{"formula": "SiH2I2/C54-TiSi2(111) (Si termination, Br precoverage 8.8 nm⁻²)", "case": "slab area 1.36 × 10⁻¹⁴ cm² per cell", "xc": "optB88-vdW//rev-vdW-DF2", "remark": "the same calculation in rev-vdW-DF2 missed its lab check on clean surfaces; the surface itself rearranges; the layer rearranges into a lower form than its reference; the layer has a lower arrangement that the search missed; the search may have missed a lower arrangement of the layer; may include a further rebuilding of the surface; the layer is metastable", "chemisorption or physisorption energy (negative if bound) [eV]": -0.56}
{"formula": "SiO2", "sg": "P3_121", "case": "(01-11) surface, α-quartz, 16.7 Å slab, stepped surface, 7.31 × 9.83 Å surface cell at 110°, on one of the two faces, Si atom 1.09 Å below the topmost atom", "xc": "r²SCAN", "remark": "the slab may have begun to change phase, so it may depend on the thickness; the clean faces are a reconstruction, which may need heat to form; may depend on the slab's thickness; the indices depend on the axes' setting, which may be turned 180° about c from the usual one", "Bader charge (lower of 2 distinct values) [e]": 3.22, "Bader partial charge QB (max. of 2 distinct values) [e]": 3.23, "distance from silicon to the closest oxygen atom (lesser of 2 distinct values) [Å]": 1.608, "distance from silicon to the closest oxygen atom (greater of 2 distinct values) [Å]": 1.621}
{"formula": "amorphous In-Ga-Zn oxide (In:Ga:Zn = 1:1:2)", "case": "O atom (neighbours Ga at 1.93 Å (which has 4 O), Zn at 1.99 Å (3 O), Zn at 2.01 Å (4 O), Zn at 2.03 Å (4 O); 2.59 Å from the defect) at an O vacancy holding one H (charge -1; as H on metal; the missing O was bonded to 2 In and 2 Zn; nearest metals Zn at 1.9 Å, In at 2.1 Å, Zn at 2.7 Å, In at 3.0 Å and Ga at 3.2 Å)", "xc": "HSE06 ΔSCF on r²SCAN geometries", "remark": "not checked against measurements; a learned potential made the glass; metals trap two of the electrons, and in HSE06 such forms are almost never as stable as charge +1; without the cell's charged background, about 0.2 eV higher per unit of positive charge", "O 1s BE shift vs. mean O BE of the defect-free film [eV]": 0.93}
{"formula": "amorphous In-Ga-Zn oxide (In:Ga:Zn = 2:1:3)", "case": "O atom (bonded to 2 In, 1 Ga and 1 Zn; 2.83 Å from the defect) at an O vacancy holding one H (charge +1; as H on metal; the missing O was bonded to 2 In and 1 Ga; nearest metals In at 2.1 Å, In at 2.3 Å, Ga at 2.7 Å, Zn at 3.0 Å and Ga at 3.2 Å)", "xc": "HSE06 on r²SCAN geometries", "remark": "such values missed their lab check; a learned potential made the glass; includes a lasting rearrangement of the glass", "oxygen-17 quadrupolar coupling C_Q [MHz]": -3.49}
{"formula": "Ga substituting for As near the interface of Al2O3 with the cation-terminated In0.5Ga0.5As(001) surface", "case": "Al2O3 on the lower cation-terminated (001) side of In0.5Ga0.5As, interface 2, site 7.9 Å into the In0.5Ga0.5As with a coordination shell of 2 Ga and 2 In", "xc": "HISS", "remark": "one site in one model; the same calculation in HSE06 missed its lab check", "E(+1/0) − EV, with EV of In0.5Ga0.5As [eV]": 0.03, "E(0/-1) − EV, with EV of In0.5Ga0.5As [eV]": 0.52}
{"formula": "low-density a-InGaZnO4 (ρ = 4.75 g/cm³)", "case": "O atom (bonded to 1 In, 1 Ga and 1 Zn; 3.40 Å from the defect) at two interstitial H from a split H2 (charge 0; as one H on metal and a hydroxyl; the metals nearest to either H are In at 1.7 Å, Zn at 2.4 Å, Zn at 2.4 Å, In at 2.8 Å and Zn at 3.4 Å)", "xc": "LAK on r²SCAN geometries", "remark": "such values missed their lab check; a learned potential made the glass; the structure isn't a minimum in HSE06", "oxygen-17 quadrupolar coupling C_Q [MHz]": 3.93}
{"formula": "bare Cu(100)", "case": "C atom (in C2H5Zn; bonded to 3 H and C) of the adsorbed product of the step ZnEt2 → ZnEt* + Et*, coverage 0.99 per nm²", "xc": "PBEsol ΔSCF on r²SCAN+rVV10 geometries", "remark": "its lab check passed, but had no case like this; the product may have lower forms", "EB(C 1s) (EF = 0, calibrated to one experimental line) [eV]": 284.38}
{"formula": "chlorinated rutile TiO2(110), with 2.6 terminal Cl and 2.6 bridging Cl per nm²", "case": "surface Ti atom (bonded to 5 O, and to O of the adsorbate; 2.5 Å below the adsorbate-free surface's top heavy atom) beside intact adsorbed EtOH, adsorbed at a surface density of 0.87 × 10¹⁴ per cm²", "xc": "PBEsol ΔSCF on r²SCAN+rVV10 geometries", "remark": "its lab check passed, but had no case like this; the substrate's Ti line converged slowly; less sure, as electrons probably drifted into a level that the hole pulls down; less sure for a transition metal in a compound", "ΔBE(Ti 2p3/2) vs. the substrate peak [eV]": 0.11}
{"formula": "RuOF4* → RuOF3* + F* on Ru(0001) precovered with 5.9 CH3/nm²", "case": "slab area 1.02 × 10⁻¹⁴ cm² per cell", "xc": "optB88-vdW//rev-vdW-DF2", "remark": "the same calculation in rev-vdW-DF2 missed its lab check on clean surfaces' barriers; the saddle has no imaginary mode on a rigid slab; any barrier to entering the layer is left out", "TS energy vs. gas-phase reactant [eV]": -4.28}
{"formula": "polar orthorhombic HfO2", "sg": "Pca2_1", "case": "C(O)-C(O) complex, charge -1, spin 1/2, on the O site with 4 Hf at a mean 2.18 Å and the O site with 4 Hf at a mean 2.18 Å, about C1 symmetry, nucleus: Hf with 6 O at 2.05 to 2.27 Å and 1 C at 2.33 Å, 3.56 Å from the atom with the most spin", "xc": "HSE06", "remark": "hardly checked against measurements for such a metal; the electron may be partly the host's own; the orbital term is left out, and may be large; the isotropic part lacks core polarization", "isotropic hyperfine coupling constant of ¹⁷⁷Hf [MHz]": 76.3, "dipolar ¹⁷⁷Hf hyperfine coupling constant T (A∥ = a_iso + 2T) [MHz]": 4.15}
{"formula": "the gas-phase oxidative addition Rh(hfac)(CO) + H2O → RhH(hfac)(OH)(CO)", "case": "hfac: hexafluoroacetylacetonate", "xc": "ωB97M-V//ωB97X-D3(BJ)", "Eckart transmission coefficient for the highest-energy transition state at 100 °C": 2, "Eckart transmission coefficient for the highest-energy transition state at 200 °C": 1.5, "Eckart transmission coefficient for the highest-energy transition state at 300 °C": 1.4, "Eckart transmission coefficient for the highest-energy transition state at 400 °C": 1.3}
{"formula": "tetragonal SrTiO3", "sg": "I4/mcm", "case": "Ir on Ti's site, charge +1, spin 1, about C1 symmetry, nucleus: O with 1 Ti at 1.94 Å, 1 Ir at 1.98 Å and 2 Sr at 2.72 to 2.74 Å, 1.98 Å from the atom with the most spin", "xc": "r²SCAN on HSE06 geometries", "remark": "some of the distortion may be the host's own", "e²qQ/h for ¹⁷O [MHz]": -5.21, "net unpaired spin inside the atomic Voronoi polyhedron [electrons]": 0.048}
{"formula": "orthorhombic antipolar ZrO2 (space group No. 61, Pbca) containing calcium on 6.25% and tantalum on 12.5% of its cation sites", "case": "fully relaxed Zr26Ta4Ca2O64 supercell, one special quasi-random structure", "xc": "r²SCAN+rVV10", "remark": "not checked against measurements", "E − E_Pca2_1 [meV per formula unit]": -10.8}
{"formula": "the reaction Ni(dmap)2* → Ni(CH3N(CH3)CH2C(CH3)O)(dmap)* + H* on Ni(111)", "case": "dmap: 1-dimethylamino-2-propoxide", "xc": "harmonic transition-state theory on RPBE//rev-vdW-DF2", "log10 of the site-normalized backward rate constant in s⁻¹ at unit coverages, 300 °C": 10.5, "log10 of the reaction probability per incident gas molecule at 300 °C": -10.1}
{"formula": "zircon-type ZrSiO4", "case": "Sn(Si) center, Δμi = 0 for all elements, relative to the elemental phases", "xc": "r²SCAN with HSE06 band edges", "remark": "not converged with the cell's size; not checked against measurements", "energy of defect formation with the Fermi level at the gap centre [eV]": 6.22, "thermodynamically stable charge state at EF = E_VBM + Eg/2 [e]": 0.00}
{"formula": "interstitial H in amorphous In-W-Zn oxide (In:W:Zn = 3:1:2)", "xc": "HSE06 (relaxed in HSE06)", "remark": "a learned potential made the glass; probably too shallow; leaves out levels buried in the valence band", "std. dev. over sites of the occupied H KS level, charge -1 [eV]": 0.25}
{"formula": "Ru2Al3 intermetallic", "sg": "I4/mmm", "case": "Br(i) migration", "xc": "r²SCAN", "remark": "not checked against measurements; the small cell strains the interstitial, raising its energy; the small cell strains the saddle, raising its energy; reaching this path from the most stable site may cost more", "diffusion barrier in the (001) plane without zero-point correction [eV]": 2.18, "ZPE-corrected diffusion barrier in the (001) plane [eV]": 2.17}
{"formula": "amorphous Ta2O5 surface at a coverage of 4.7 OH per nm²", "case": "surface Ta atom (bonded to 5 O, and to O of the adsorbate; 3.7 Å below the adsorbate-free surface's top heavy atom) beside intact adsorbed acetic acid, adsorbed at a surface density of 0.79 × 10¹⁴ per cm²", "xc": "r²SCAN ΔSCF on r²SCAN+rVV10 geometries", "remark": "its lab check passed, but had no case like this; one small patch, and a learned potential made the glass; the surface is metastable, as it has a lower form; at best metastable, as a reacted form is lower; less sure for a transition metal in a compound", "ΔBE(Ta 4f7/2) vs. the substrate peak [eV]": -0.14, "initial-state contribution to the Ta 4f7/2 core-level shift relative to the substrate peak [eV]": -0.16, "Ta 4f7/2 XPS shift due to final-state effects, measured from the substrate's own peak [eV]": 0.02}
{"formula": "formation of MoO(HCOO)(OH)Cl2 from MoO2Cl2 and HCOOH via gas-phase addition", "xc": "transition-state theory with Eckart tunneling on PW6B95-D3(BJ)//ωB97X-D3(BJ)", "remark": "not checked against measurements; may be far slower at low pressure", "log10 k_HPL at 100 °C (k in cm³/molecule/s)": -17.3, "log10 k_HPL at 200 °C (k in cm³/molecule/s)": -16.8, "log10 k_HPL at 300 °C (k in cm³/molecule/s)": -16.5, "log10 k_HPL at 400 °C (k in cm³/molecule/s)": -16.2}
{"formula": "hydroxylated α-Al2O3(0001), with 15.3 bridging OH per nm²", "case": "reaction O-H* + O-B(OH)2* → (O)2B(OH)* + H2O (condensation; following O-H* + BCl3 → O-BCl2* + HCl and then O-BCl2* + H2O → O-BCl(OH)* + HCl and then O-BCl(OH)* + H2O → O-B(OH)2* + HCl; the grafted B is bonded to one O of the surface), simulation box cross-sectional area: 1.37 nm2", "xc": "rev-vdW-DF2//r²SCAN+rVV10", "remark": "not checked against measurements", "activation energy Ea [eV]": 1.64, "reverse barrier from the adsorbed products [eV]": 0.37}
{"formula": "OsAl intermetallic", "sg": "Pm-3m", "case": "P at a vacancy trap on the Os sublattice, P coordination: 7 Os + 4 Al, one Al atom shifted from Al site to Os site", "xc": "r²SCAN", "remark": "not checked against measurements", "Eb of interstitial P to the vacancy (no ZPE, Eb > 0 for attraction) [eV]": 4.86, "vacancy trapping energy of interstitial phosphorus with zero-point correction (positive when trapping is favorable) [eV]": 4.91}
{"formula": "monoclinic Ga2O3", "case": "Ca(Ga)-Sn(Ga) complex, charge +1, spin 1/2, on the Ga site with 6 O at a mean 2.00 Å and the Ga site with 6 O at a mean 2.00 Å, about C1 symmetry, nucleus: Ga with 6 O at 1.94 to 2.08 Å, 4.38 Å from the atom with the most spin", "xc": "DD-PBE0 on HSE06 geometries", "remark": "the isotropic part lacks core polarization", "gallium-69 contact hyperfine constant [MHz]": -9.12, "Ga-69 dipolar hyperfine constant A_dip (A∥ = A_iso + 2A_dip) [MHz]": 0.77}
{"formula": "amorphous SiO2 on amorphous InGaZnO4 (model 2)", "case": "Si atom (bonded to 3 O at 1.60 to 1.63 Å and 1 N at 1.74 Å; bonded to the added N; 3.3 Å into the amorphous SiO2 from the interface) at an O vacancy with added N (charge +1; 1.6 Å into the amorphous SiO2 from the interface) in a stack", "xc": "r²SCAN ΔSCF on HSE06 geometries", "remark": "atoms' shifts narrowly missed their lab check; one small model of the interface; the frozen core made Si's shifts 12% too large in test molecules", "EB − ⟨EB⟩ for Si 2p (average taken inside the amorphous SiO2 without the defect) [eV]": -0.06}
{"formula": "amorphous Si42C10O64 cell representing H-free SiOC with 9 at.% C", "case": "reaction Si-O + H2S → Si-SH + H-O of one molecule with one Si-O bond, attack on Si bonded to 3 O and 1 C, cleaving one 1.68 Å bond to O that bridges 2 Si at 125°, site chosen for low TS energy", "xc": "r²SCAN+rVV10", "remark": "the glass is a bond-switching model", "ZPE correction to the energy of the reactant complex (relative to the isolated molecule and pristine glass) [eV]": 0.04, "zero-point correction to ETS, with the free gas and the empty glass as reference [eV]": -0.01, "ΔE_ZPE for the reaction (starting from the free gas and the empty glass) [eV]": 0.15}